clean Ru(0001), reaction RuO4 → RuO3* + O* at a full inhibitor layer of iodoethane (bound by EtI → C2H4* + I* + ½ H2; 2.5 per nm²), at a gas pressure of 10 Pa, in a 1.57 nm² simulation cell | transition-state theory on rev-vdW-DF2//r²SCAN+rVV10 (remark: not checked against measurements; from a constrained structure, not a true saddle; its electronic state is in doubt; the inhibitors move aside, over an unknown barrier; with estimated vibrations) | lg(r_net / s⁻¹) per site, competing pathways excluded, T = 150 °C: 4.3 | lg(r_net / s⁻¹) per site, competing pathways excluded, T = 250 °C: 4.3 | lg(r_net / s⁻¹) per site, competing pathways excluded, T = 350 °C: 4.2
diamond cubic Si, zinc at a substitutional site paired with a fluorine interstitial defect, charge -1, C1 symmetry, local vibrational mode: the only one, mainly a stretch of Si-F | r2SCAN | ν_harm: 808 cm-1 | harmonic mode frequency ω (64-site supercell, Brillouin zone sampled at one point): 785 cm-1 | ω_harm (²⁸Si → ³⁰Si at one Si 1.63 Å from defect F): 799 cm-1
the reaction PhEt* → cyclo[C(CHCH3)CHCHCHCHCH]* + H* on Mo(321), PhEt: ethylbenzene | optB88-vdW//rev-vdW-DF2 (remark: not checked against measurements) | energy of reaction with all species adsorbed separately: -0.92 eV
pristine surface of amorphous InGaZnO₄, surface O atom (bonded to Ga, Zn and In; 2.0 Å below the surface's top heavy atom) | r²SCAN+rVV10 (remark: one small patch, and a learned potential made the glass) | interatomic distance between bonded O and Ga atoms: 1.85 Å | interatomic distance between bonded O and Zn atoms: 1.87 Å | interatomic distance between bonded O and In atoms: 2.17 Å
SiCl₄ adsorption on fluorinated β-Ga₂O₃(010) (2.9 F_t and 8.7 F_br per nm²), non-dissociative adsorption, θ = 0.73 nm⁻² | r²SCAN+rVV10 (remark: the surface is metastable, as it has a lower form; at best metastable, as a reacted form is lower in r2SCAN+rVV10) | Bader charge on the adsorbate (net, positive for electron loss): 0.25 e | VL shift upon adsorption: -0.21 eV
zero-bias MIM junction of FE ZrO₂(001) (Pca2_1) with Nb(110) on both sides, 8 cation planes thick, bcc Nb strained to fit the film, abrupt single-domain model, polarization counted from cubic fluorite, at the interface that the polarization points away from | r²SCAN+rVV10 (remark: not checked against measurements) | O(film)–Nb(electrode) contacts per unit interface area: 22.5 per nm² | shortest distance from a film oxygen atom to an electrode niobium atom: 2.12 Å | average O(film)–Nb(electrode) contact distance: 2.23 Å | Zr(film)–Nb(electrode) contacts per unit interface area: 26.3 per nm² | shortest distance from a film zirconium atom to an electrode niobium atom: 2.93 Å | average Zr(film)–Nb(electrode) contact distance: 3.47 Å
gas-phase dipolar dissociation e⁻ + YCl₃(OH₂) → YCl₃⁻ + H₂O⁺ + e⁻ | B2GP-PLYP-D3(BJ)//ωB97X-D3(BJ) (remark: not checked against measurements) | Eth (thermochemical, 0 K): 12.16 eV
non-crystalline In–Ga–Zn oxide with [In]:[Ga]:[Zn] = 2:2:1, O atom (bonded to 2 In and 1 Ga; 2.64 Å from the defect) at interstitial H (charge +1; as a hydroxyl; nearest metals Ga at 2.3 Å, Zn at 2.6 Å, Ga at 2.9 Å, In at 3.1 Å and Ga at 3.2 Å) | r2SCAN (remark: not checked against measurements; a learned potential made the glass; includes a lasting rearrangement of the glass; without the cell's charged background, about 0.2 eV higher per unit of positive charge; with the core hole its sign may differ) | O 1s BE shift (initial state only) vs. mean O BE of the defect-free film: 0.18 eV | O 1s BE shift (initial state only, same atom, defective minus pristine): 0.28 eV
W vacancy in a stack of monoclinic HfO2(010) between W(110) electrodes with 5.6 more O per nm², topmost electrode plane facing the oxide at interface 1, 1 O + 10 W ligands, Ns = 9.4×10¹³ cm⁻² | PBEsol (remark: one site in one model; only its sign was checked against measurements) | electron barrier shift (positive for an increase in effective work function): -0.08 eV
hydroxylated α-cristobalite SiO₂(101) with 4.9 single silanols per nm², reaction O-GaEt2* + NH3 → O-GaEt(NH2)* + C2H6 (co-reactant's ligand exchange; following O-H* + GaEt3 → O-GaEt2* + C2H6; the grafted Ga is bonded to one O and one OH of the surface), periodic surface cell, 1.63 nm² | transition-state theory on ωB97M-V//r²SCAN+rVV10 with a CCSD(T) cluster correction (remark: r2SCAN+rVV10 missed its lab check on barriers) | base-10 logarithm of the per-site rate (s⁻¹, per free site) of barrier crossing from the gas at 1 Torr and 200 °C: -2.5 | base-10 logarithm of the per-site rate (s⁻¹, per free site) of barrier crossing from the gas at 1 Torr and 300 °C: -1.7 | base-10 logarithm of the per-site rate (s⁻¹, per free site) of barrier crossing from the gas at 1 Torr and 400 °C: -1.2 | log10 of the rate coefficient in s⁻¹ for crossing the barrier out of the adsorbed state at 100 °C: -5.4 | log10 of the rate coefficient in s⁻¹ for crossing the barrier out of the adsorbed state at 200 °C: -1.8 | log10 of the rate coefficient in s⁻¹ for crossing the barrier out of the adsorbed state at 300 °C: 0.6
porous organosilicate glass (SiCOH) with two methyl groups to three Si (modelled as Si27C18O45H54), one He atom, at one cell's lowest site, centred 2.83 Å from the nearest atom of the undisturbed glass, closest contact He to H 2.83 Å | r²SCAN+rVV10 (remark: not checked against measurements; the glass is a bond-switching model) | dissolution energy (referenced to the free gas, negative if favorable): -0.03 eV | zero-point energy correction to the solution energy: 0.02 eV
the gas-phase dissociative electron attachment e⁻ + Ta(OMe) → Ta⁻ + OCH3 | CCSD(T)//ωB97X-D3(BJ) (remark: not checked against measurements; spin-contaminated; an atom's spin-orbit lowering may be too small) | Eth (thermochemical, 0 K): 4.46 eV
diamond (C), tin at a substitutional site, uncharged | HSE06 (partly with r²SCAN force constants) + T-matrix (remark: not checked against measurements; from a small supercell, whose images affect the defect strongly) | frequency of resonant phonon scattering: 6.5 THz
OH-terminated α-Al₂O₃(0001) with 15.3 bridging OH nm⁻², band of the bend of OH bonded to two Al (the highest in wavenumber of 4 such; one mode per cell) at the reacting site after the step O-H* + MoOCl4 → O-MoOCl3* + HCl, supercell cross-section 1.4 nm² | r²SCAN+rVV10 (remark: such values missed their lab check in r2SCAN+rVV10; the product may have lower forms) | ν̃_harm: 987 cm-1 | harmonic frequency with H replaced by D: 746 cm-1
SiI₃OH on Si-terminated Mo₃Si(110) | r²SCAN+rVV10//rev-vdW-DF2 (remark: the same calculation in rev-vdW-DF2 missed its lab check) | adsorption energy ΔE_ads (exothermic negative): -2.28 eV | formation energy (gas-phase reference states: H₂O, SiH₄, HI, H₂): -5.23 eV
a single Mo adatom on one layer of pseudomorphic Ru on Ta(110) | r²SCAN+rVV10 (remark: not checked against measurements; the adatom is metastable, as it's lower once it enters or rearranges the surface; it may sink or react before it hops; the program warned about an electronic state; the slab's magnetism may be an artefact; the clean slab's structure differs between functionals; the added element's arrangement is assumed) | adatom migration barrier for hopping in the second most favorable direction: 0.654 eV
W(110) (bare) against a-Si₃N₄ terminated by NH₂ at 4.3 per nm² and NH at 4.3 per nm², initial uptake of HfCl4 after the inhibitor 1,3-diisopropylimidazol-2-ylidene (100 Pa; a layer with a one-molecule gap in each cell wherever it stays), 10 Pa precursor partial pressure | transition-state theory on rev-vdW-DF2//r²SCAN+rVV10 (no better than guessing on published processes) (remark: this method missed its lab check on sticking probabilities; first steps on ideal surfaces, not a film's selectivity; one patch of a glass that a learned potential made; the slab has a lower form; this approach missed its lab check on selectivity; uptake on Si3N4 may be too high; uptake on W(110) may be too high) | log10 of the uptake selectivity for W(110) over Si₃N₄ (ratio of rates) at 150 °C: 0.0 | log10 of the uptake selectivity for W(110) over Si₃N₄ (ratio of rates) at 250 °C: 0.0 | log10 of the uptake selectivity for W(110) over Si₃N₄ (ratio of rates) at 350 °C: 0.0
transition state of the gas-phase reaction CoCp2 + Si(NH2)4 → Co(NHSi(NH2)3)Cp + CpH, quartet path; second reactant: a molecular model of an amino group; surface modeled: silicon nitride | ωB97X-D3(BJ) (remark: another of the model's groups binds in the highest saddle, which may lie too low) | absolute value of the imaginary frequency: 1096 cm-1 | Co–N distance for the extra bond between the two reactants: 2.19 Å | Mayer bond order of the additional Co–N bond between the two reactants: 0.38 | sum of Hirshfeld charges on the atoms of the first reactant: -0.02 e | Nα − Nβ on the first reactant fragment: 2.87
180° ferroelectric domain wall parallel to (110) in the polar orthorhombic (Pca2_1) phase of ZrO₂, with the tetragonal pattern reversed and the polar layers shifted by half a cell | HSE06 on r²SCAN+rVV10 geometries (remark: not checked against measurements) | computed VBM–CBM gap (of a single domain, on the supercell's k-mesh): 5.57 eV | computed VBM–CBM gap (with the walls, on the supercell's k-mesh): 5.34 eV | valence band maximum referenced to the monodomain VBM: 0.18 eV | Ec − Ec(single domain): -0.05 eV
organosilicate glass (SiCOH) with one methyl group to each Si (modelled as Si22C22O33H66), reaction Si-O + H2 → Si-H + H-O of one molecule with one Si-O bond, at one 1.64 Å bond picked for a low transition state, with the attacked Si bonded to 2 O and 2 C, and the leaving O to 2 Si at an angle of 137° to the bond | r²SCAN on r²SCAN+rVV10 geometries (remark: barely checked against measurements; the glass is a bond-switching model; probably about 0.2 eV too low, to judge by coupled cluster on molecules) | transition-state energy relative to the gas-phase molecule and pristine glass: 2.56 eV | Ea (from the molecule's lowest state next to the bond): 2.48 eV
HfO₂ (No. 29), lutetium atom occupying a hafnium lattice site, spin-polarized, total moment 2 μB at charge state +1 and 1 μB at charge state 0 | HISS (remark: the same atoms are lower as another defect; such values missed their lab check) | relaxation energy in charge state +1, from the equilibrium geometry of charge state 0: 1.18 eV | Huang–Rhys factor S for relaxation in charge state +1 from the geometry of charge state 0: 37 | energy of the effective phonon mode at charge +1, 1D configuration coordinate for the +1/0 transition: 26 meV | relaxation energy in charge state 0, from the equilibrium geometry of charge state +1: 1.42 eV | Huang–Rhys factor S for relaxation in charge state 0 from the geometry of charge state +1: 43 | energy of the effective phonon mode at charge 0, 1D configuration coordinate for the +1/0 transition: 28 meV
SiOCN (amorphous, 11 at% H, model formula Si₄₀O₄₀N₁₈C₁₀H₁₄), reaction Si-O + H2O → Si-OH + H-O of one molecule with one Si-O bond, attack on one representative Si center with 2 O, 1 N and 1 C neighbors, breaking its 1.63 Å bond to the O that bridges 2 Si at 126° | r²SCAN+rVV10 (remark: not checked against measurements; the glass is a bond-switching model) | reactant complex energy with respect to the isolated molecule and the empty glass: -0.80 eV
clean Cu(111), tetrakis(ethylmethylamido)hafnium adsorbed on a full inhibitor layer of 3-hexyne (bound by hexyne → C6H9* + ½ H2; 2.7 per nm²), less one molecule per cell,, simulation cell cross-section 1.48 nm² | transition-state theory on rev-vdW-DF2//r²SCAN+rVV10 (remark: not checked against measurements; with estimated vibrations) | Ea(molecular desorption, 250 °C) in the Arrhenius rate law: 0.80 eV | log10 of the rate coefficient for molecular desorption in s⁻¹ at 150 °C: 10.9 | log10 of the rate coefficient for molecular desorption in s⁻¹ at 250 °C: 12.8
gaseous RuH4, name: ruthenium tetrahydride | binary-encounter-Bethe (BEB) theory on Hartree-Fock orbitals with an ωB97M-V threshold (remark: not checked against measurements; Hartree-Fock's electronic state may differ from DFT's) | total electron ionization cross section at 70 eV: 8.57 Å² | total electron ionization cross section at 100 eV: 8.24 Å² | total electron ionization cross section at 200 eV: 6.53 Å² | total electron ionization cross section at 500 eV: 3.85 Å² | total electron ionization cross section at 1000 eV: 2.34 Å²
an isolated pair of neutral Sn and Te atoms, lowest electronic state found, relative to the separate atoms | scalar-relativistic r²SCAN (remark: not checked against measurements) | interatomic potential at 2.4 Å: -3.928 eV
gas-phase dissociation GaCl2(OPh) → GaCl(OPh) + Cl | PBE0-D3(BJ)//ωB97X-D3(BJ) (remark: not checked against measurements) | bond dissociation energy at 0 K: 4.08 eV
gas-phase electron-impact dissociative ionization e + BH₂(SiH₃) → BH₂⁺ + SiH₃ + 2e | PBE0-D3(BJ)//ωB97X-D3(BJ) (remark: not checked against measurements) | Eth (thermochemical, 0 K): 11.99 eV
beta-Si₃N₄, aluminum atom occupying a silicon lattice site paired with a nitrogen vacancy defect, charge +1, spin 1/2, on the N site with 3 Si at a mean 1.73 Å, about Cs symmetry, nucleus: N with 2 Si at 1.72 Å and 1 Al at 1.77 Å, 3.21 Å from the atom with the most spin | r²SCAN on HSE06 geometries (remark: this charge is never the stable one; in a test radical the isotropic part was over 25% off the all-electron value) | a_iso(¹⁴N): 5.68 MHz | ¹⁴N anisotropic hyperfine constant b (A∥ = a + 2b): 1.13 MHz
F⁻ production by DEA to gas-phase RuF₅ with RuF₄ as the neutral fragment | PBE0-D3(BJ)//ωB97X-D3(BJ) (remark: not checked against measurements) | Eth (thermochemical, 0 K): -0.67 eV
2H-MoS₂, nickel interstitial defect | r²SCAN+rVV10 (remark: a lower state may be missing) | number of singly occupied orbitals in the +1 charge state: 1 | number of singly occupied orbitals in the 0 charge state: 0.0 | Ni local moment for q = +1 (PAW sphere): 0.36 μ_B
clean TiN(100) slab, C atom (in C5H9O2; bonded to 2 O and C) of reacted tBuCOOH (split into C5H9O2 (on Ti) and H (on Ti)), adsorbate coverage of 0.86 per nm² | PBEsol ΔSCF on r²SCAN+rVV10 geometries (remark: its lab check passed, but had no case like this; other products may be lower) | binding energy Eb of the carbon 1s level with respect to the Fermi energy after calibration to one experimental line: 287.36 eV
zinc-blende AlAs (No. 216), hydrogen atom occupying an arsenic lattice site, zero net charge, vacancy-interstitial-type complex with hydrogen off-center, concentration 1x10^20 cm^-3 | HSE06 (partly with r²SCAN force constants) + T-matrix and Boltzmann transport (remark: the same calculation in r2SCAN missed its lab check) | phonon thermal conductivity at room temperature with the defect's mass mismatch but unchanged force constants: 55.6 W m⁻¹ K⁻¹ | κ_lat at room temperature with the defect modeled as a pure force-constant perturbation: 24.8 W m⁻¹ K⁻¹